DFT results

## α-SnS, -3.6% biaxial strain in the (010) plane, other dimensions held
PBEsol results
remark: doubtful: it relaxed to a cell whose proportions differ from the given one's by over 8%
theoretical bandgap energy: 0.38 eV
expt.: unstrained SnS (Pnma): band gap 1.09 eV (300 K, indirect)

## ZrNb3C2N2 (Pmmm)
LDA results
theoretical bandgap energy: 0.00 eV

## CsAgSe (P63/mmc)
HSE06 results
theoretical bandgap energy: 1.21 eV

## SrI2 (P-62m, no. 189), on the lattice of BaI2
TPSS results
theoretical bandgap energy: 3.18 eV

## CaHfGeO5 (C2/c, no. 15), +2% biaxial strain in the (001) plane
HSE06 results
theoretical bandgap energy: 5.50 eV

## TlAsF6 (R-3), -3% biaxial strain in the (11-20) plane
GW (G0W0@PBEsol) results
theoretical bandgap energy: 8.44 eV

## MgCd3SSe3 (R3m, no. 160), +2% biaxial strain in the (0001) plane, other dimensions held
r2SCAN results
theoretical bandgap energy: 1.34 eV

## ordered Cd0.75Zn0.25Te (Amm2, no. 38)
PBE0-1/3 results
theoretical bandgap energy: 2.75 eV

## AgCd2GaO4 (Pmn21, no. 31)
PBEsol results
remark: doubtful: the gap is so narrow that the bands may be crossed or inverted
theoretical bandgap energy: 0.06 eV

## Zr2AuAl2 (P4/mbm)
HSE06 results
theoretical bandgap energy: 0.00 eV

## K4Na2PAs (P-6m2), on the lattice of K4Na2PSb
HSE06 results
theoretical bandgap energy: 0.65 eV

## NaLi2Bi (R3m, no. 160)
HSE06 results
theoretical bandgap energy: 0.49 eV

## Mg2Cd3S3Te2 (R3m), +1.6% uniaxial strain along [11-20]
r2SCAN+D4 results
theoretical bandgap energy: 0.60 eV

## Cs2Ac2SeS3 (Pm), +1.6% uniaxial strain along [100], other dimensions held
DD-RSH-CAM results
theoretical bandgap energy: 4.27 eV

## ordered Fe2Sb0.5As0.5 (Imma, no. 74)
HSE06 results
theoretical bandgap energy: 0.00 eV

## IrPTe (P213, no. 198), on the lattice of IrAsTe
DSH results
theoretical bandgap energy: 1.69 eV